First-principles data

aqueous [Co(H₃SiO₄)(OH)(H₂O)₄] complex, octahedral, quartet, ligand bound by 1 O, protonated at O ×3; ligand, in any protonation state: silicate by ωB97M-V/SMD//B3LYP-D4 with no outer waters => Wiberg bond order from Co to the ligand's O 0.23, Wiberg bond order from Co to hydroxide 0.27, Wiberg bond order from Co to water 0.13
CFBr₂ + Br⁺ + 2e⁻ channel in the electron ionization of gas-phase CFBr₃ by B2GP-PLYP-D3(BJ)//ωB97X-D3(BJ) (remark: this method's mean absolute error is over its lab check's limit) => thermochemical threshold energy at 0 K 14.12 eV
freestanding ZrO₂ membrane with (100) faces and 6 cation layers, derived from the centrosymmetric Pbcn polymorph, orientation referred to a 5.0 Å × 5.6 Å × 5.2 Å cell, in-plane strain εxx = εyy = +1.5%, uncovered faces by HSE06 on r²SCAN+rVV10 geometries (remark: not checked against measurements; the Pbcn crystal isn't quite a minimum; the k-mesh can miss a band edge) => electron affinity (from the bulk band edge, mean of both faces) 2.41 eV
the gas-phase dissociation RuH(PF3)2 → Ru(PF3)2 + H by r²SCAN-D4//ωB97X-D3(BJ) (remark: not checked against measurements; a ground state's spin is unsure) => bond dissociation energy at 0 K 2.84 eV
beta-Si₃N₄ in P6₃/m, oxygen incorporated on the nitrogen sublattice neighboring oxygen incorporated on the nitrogen sublattice, charge 0, C1 symmetry, local vibrational mode: the only one, an asymmetric Si-O-Si stretch by HSE06 at r²SCAN's lattice (remark: the structure may be metastable in r2SCAN; may lie within the host's longitudinal optical band) => harmonic wavenumber 1166 cm-1
interstitial C near the SiO₂/4H-SiC interfaces on both polar faces, 0.5 Å deep in the 4H-SiC from interface 1, Si face (0001) in contact with SiO₂, bonds to 2 C + 1 Si in charge state +2, to 1 C + 3 Si in charge state -2 by HSE (remark: one site in one model) => net spin moment (charge state -1) 1 μB, length of the C atom's shortest bond, to C (charge state -1) 1.48 Å, intrinsic atomic orbital (IAO) charge of the C atom (charge state -1) -0.90 e, largest Hirshfeld spin of one atom, on C (charge state -1) 0.52 μB
SiF₃I on a NiSi(010) surface terminated by both Ni and Si atoms (indexed with b < a < c) by optB88-vdW//rev-vdW-DF2 (remark: the same calculation in rev-vdW-DF2 missed its lab check on binding energies) => harmonic free energy of adsorption at 10 Pa (200 °C) 0.75 eV, harmonic free energy of adsorption at 10 Pa (300 °C) 0.98 eV, harmonic free energy of adsorption at 10 Pa (400 °C) 1.22 eV
the reaction SiBr* + H* → HBr* + Si* on Si-terminated tetragonal MoSi2(112) by optB88-vdW//rev-vdW-DF2 (remark: not checked against measurements; the surface itself rearranges) => reaction energy (each species adsorbed separately) 1.23 eV
M-phase (P21/c) HfO₂ (1̄01) film with 6 layers of metal ions and vacuum on both sides, nothing adsorbed on either face by HSE06 on r²SCAN+rVV10 geometries (remark: not checked against measurements) => surface energy (mean of both faces) 1.44 J/m², energy relative to the bulk monoclinic (P21/c) phase 520.8 meV per cation, magnitude of the difference between its faces' vacuum levels 0.00 eV
bare Ru(0001) slab, TiCl4 adsorbed, slab cell with a surface area of 1.01 nm² by transition-state theory on rev-vdW-DF2//r²SCAN+rVV10 (remark: this method missed its lab check on desorption) => Arrhenius activation energy of molecular desorption (250 °C) 2.86 eV, log10 of the rate constant of molecular desorption in s⁻¹ (150 °C) -16.8, log10 of the rate constant of molecular desorption in s⁻¹ (250 °C) -10.3, log10 of the rate constant of molecular desorption in s⁻¹ (350 °C) -5.9, log10 of the rate constant of molecular desorption in s⁻¹ (450 °C) -2.8
the gas-phase reaction Cr(CO)5(OH2) → Cr(CO)5 + H2O by CCSD(T)//PBE0-D3(BJ) (remark: a structure keeps a stray imaginary mode) => bond dissociation enthalpy at 298 K 78.0 kJ/mol
monoclinic ZrHfO₄ in Pc, interstitial hydrogen neighboring an oxygen vacancy, polar orthorhombic phase, Hf and Zr in alternate (001) planes, charge +1, at a 3-fold site of O, C1 symmetry, local vibrational mode: the highest of 3 by PBEsol at r²SCAN's lattice (remark: the H fills the vacancy; the structure may be metastable in r2SCAN) => harmonic wavenumber 1251 cm-1
interstitial H in amorphous InGaZnO4 of low density (5.24 g/cm³), 168-atom sample no. 8, Fermi level at the conduction band minimum, against ½H2 by DD-PBE0 (remark: a learned potential made the glass; not checked against measurements) => formation energy at the most stable site (charge +1) -0.57 eV, formation energy at the most stable site (charge -1, counting only the hydride at -1) 0.07 eV
cubic Cu in Fm3̄m, C_i–C_i defect pair, 108-atom host supercell, solutes separated by 2.83 Å, 2 host atoms adjacent to both, 6 copper atoms around each carbon by r²SCAN => change in the relaxation volume on pairing 0.2 Å³, largest displacement of a host atom 0.19 Å, Bader charge of C -0.92 e, shortest C-Cu distance 1.87 Å
freestanding anatase (I41/amd) TiO₂ (001) slab with 6 cation layers, 2×2 cell, with 1 × (3 O replaced by 2 N) on each face per 57 Å² cell by PBEsol on r²SCAN+rVV10 geometries (remark: not checked against measurements; these methods wrongly put other TiO2 phases below rutile) => energy relative to the bulk rutile (P42/mnm) phase and free NH3 and H2O at 0 K 597.0 meV per cation, energy of the crystal that it was cut from relative to the bulk rutile (P42/mnm) phase -63.4 meV per cation
bare Mo(110), MoCl5 adsorbed on a full inhibitor layer of trimethylamine (bound by NMe3 → C3H8N* + ½ H2; 3.3 per nm²), 1.54 nm² cell by transition-state theory on r²SCAN+rVV10 (remark: not checked against measurements; the inhibitors move aside, over an unknown barrier; with estimated vibrations) => Arrhenius activation energy of molecular desorption (400 °C) 4.34 eV, log10 of the prefactor of molecular desorption in s⁻¹ (400 °C) 18.1, log10 of the rate constant of molecular desorption in s⁻¹ (250 °C) -23.8, log10 of the rate constant of molecular desorption in s⁻¹ (400 °C) -14.4, log10 of the rate constant of molecular desorption in s⁻¹ (550 °C) -8.5
an O vacancy with added H near the interface of orthorhombic Hf0.5Zr0.5O2(100) on amorphous SiO2, 0.3 Å into the orthorhombic Hf0.5Zr0.5O2 from interface 1 by r²SCAN (remark: one site in one model; a metastable level in HSE06; includes a wider rearrangement of the stack; the same calculation in HSE06 missed its lab check) => transition level above valence band of orthorhombic Hf0.5Zr0.5O2 (0/-1) 2.69 eV
F-covered α-cristobalite SiO₂(101) (4.9 F atoms/nm²), recoil ejection of O from the surface, individual trajectory of oxygen recoiling perpendicularly outward from 1.42 Å below the slab's highest atom, initial kinetic energy 11.92 eV, 2 O–Si bonds to the surface, 0 K, 1.63 nm² cell by r²SCAN molecular dynamics => greatest force pulling the O back 8.08 eV/Å, rise of the O at the greatest force 0.98 Å, angle of its flight from the normal (as the O comes clear) 37 degrees, kinetic energy of its lateral motion (as the O comes clear) 0.09 eV, kinetic energy of the slab (as the O comes clear) 1.77 eV, largest displacement in the slab (as the O comes clear) 1.15 Å
gaseous WF5(NCO)⁺, doublet, cation of: pentafluoro(isocyanato)tungsten by ωB97X-D3(BJ) => Hirshfeld charge on the W atom 1.10 e, least positive Hirshfeld charge on one F atom -0.10 e, most positive Hirshfeld charge on one F atom -0.06 e, Hirshfeld charge on the isocyanato ligand 0.36 e, Hirshfeld spin population on the W atom 0.01, lowest Hirshfeld spin population on one F atom 0.00
wet-etch step in which aqueous F⁻ breaks the Si-Ge bond of the SiGe cluster model SiH(GeH₃)₂-GeH₃, 1 M etchant, 3 more waters treated explicitly, associative channel, distinct from the lowest-lying path found by ωB97M-V/C-PCM//B3LYP-D4 (remark: this method missed its lab check; rough, as a constrained structure stands in for a saddle; ωB97M-V's barriers for Ge and SiGe are far above those from measured etch rates) => Gibbs energy barrier at 25 °C (largest rise from the reactants or any minimum reached first) 86.0 kJ/mol
amorphous hydrogenated silicon carbide (a-SiC:H) containing 42 at.% hydrogen (Si₄₀C₄₄H₆₀ model), reaction Si-Si + HCl → Si-Cl + H-Si of one molecule with one Si-Si bond, one representative reaction site, Si(a)–Si(b) = 2.39 Å, attacked Si(a) bonded to 1 H, 2 C, 1 Si, leaving Si(b) bonded to 2 C, 2 Si, ∠Si(a)–Si(b)–X = 95°, 115°, 130° by transition-state theory on r²SCAN+rVV10 (remark: not checked against measurements; the glass is a bond-switching model; the highest of 2 saddles; no tunnelling or back reaction) => log10 of the prefactor in s⁻¹ (including the zero-point term, 900 °C) 13.0
alpha-Al₂O₃ in R3̄c, oxygen interstitial neighboring gallium incorporated on the aluminum sublattice, charge -2, atom: Al with 7 O at 1.83 to 2.36 Å, 1.9 Å from the defect by HSE06 ΔSCF on r²SCAN geometries (remark: such values missed their lab check, which had only other elements) => core-level Al 2p binding-energy shift (relative to the perfect crystal) -0.56 eV
gas-phase protolysis Ru(EtCp)2 + N2H4 → Ru(NH2NH)(EtCp) + EtCpH, EtCpH: 1-ethylcyclopentadiene by r²SCAN-D4//ωB97X-D3(BJ) (remark: the same calculation in ωB97M-V missed its lab check on transition metals' reaction enthalpies) => reaction enthalpy at 298 K 216.0 kJ/mol
gas-phase reaction Pb(NEtMe)2 → PbH(NEtMe) + MeN=CHMe by CCSD(T)//PBE0-D3(BJ) (remark: not checked against measurements) => activation enthalpy at 298 K (one step) 114.3 kJ/mol
reaction NbHCp2* → NbH(Cp)* + (Cp)* on Si-terminated NbSi2(10-12) by harmonic transition-state theory on r²SCAN+rVV10//rev-vdW-DF2 (remark: the same calculation in rev-vdW-DF2 missed its lab check on barriers; the barrier may be far too high, as the path may not begin at the reactant's lowest pose; the saddle is mainly another motion than the bond's breaking) => log10 of the forward rate constant in s⁻¹ (200 °C) 1.1, log10 of the forward rate constant in s⁻¹ (300 °C) 3.2, log10 of the forward rate constant in s⁻¹ (400 °C) 4.7, log10 of the backward rate constant in s⁻¹ (300 °C, per site at unit coverages) -8.5
otherwise hydrogen-terminated Ge(001) 2x1 surface, reaction GeH4(g) → GeH3* + H* (dissociative adsorption; GeH3 goes to the Ge atom and H to the Sn atom) at the two atoms of one dimer (bare Ge and bare Sn), lateral cell area of 2.56 nm² by rev-vdW-DF2//r²SCAN+rVV10 (remark: r2SCAN+rVV10 missed its lab check on barriers; other bonds change too; the product isn't quite the equation's) => reverse barrier 0.61 eV
reaction TaI* → Ta* + I* on N-terminated ε-TaN(10-11) by RPBE//rev-vdW-DF2 (remark: this method puts whole depositions too far uphill) => reaction energy (each species adsorbed separately) 0.58 eV
amorphous phase of In-Ga-Zn-O with 1:1:2 cation stoichiometry, O atom (bonded to 1 In, 1 Ga and 1 Zn at 1.82 to 2.25 Å), defect-free quenched configuration #5 by LAK on r²SCAN geometries (remark: such values missed their lab check; a learned potential made the glass) => quadrupole coupling C_Q of ¹⁷O 5.13 MHz
H_i defect in amorphous In-Ga-Zn oxide, cation ratio In:Ga:Zn = 5:1:3, realization no. 6 of the 168-atom cell by HISS + transition-state theory with r²SCAN prefactors (remark: a learned potential made the glass; the activation energy is too high, to judge by measurements) => activation energy of the defect's diffusivity (charge +1, 100 to 400 °C) 1.59 eV, log10 of the diffusivity's Arrhenius prefactor in cm²/s (charge +1, 100 to 400 °C) 0.4
I⁻ + SiHClBr⁺ ion-pair channel of gas-phase SiHClBrI under electron impact by r²SCAN-D4//ωB97X-D3(BJ) (remark: not checked against measurements) => thermochemical threshold energy at 0 K 7.82 eV
(Ca, Hf)-codoped w-GaN with Ca on 16.7% and Hf on 16.7% of cation sites, (0001) film, biaxial strain ε = -2%, one Ga₃₂Ca₈Hf₈N₄₈ quasirandom cell, no domain walls by GGA-PBEsol (remark: not checked against measurements) => piezoelectric constant e33 0.84 C/m², piezoelectric constant e31 -0.67 C/m², piezoelectric constant e15 -0.44 C/m², piezoelectric constant e31,f of a clamped film -1.05 C/m²
t-phase Hf₀.₅Zr₀.₅O₂ (P42/nmc) with 9.38% Sr (cation-site basis) and 4.69% compensating O vacancies (O-site basis), no applied stress, one SQS realization with cell contents Zr₁₅Hf₁₄Sr₃O₆₁ by r²SCAN (remark: not checked against measurements; the tetragonal cell is distorted, and is tetragonal only on average; nearer to cubic than to tetragonal) => shortest edge of the pseudocubic cell 5.138 Å, middle edge of the pseudocubic cell 5.154 Å, longest edge of the pseudocubic cell 5.166 Å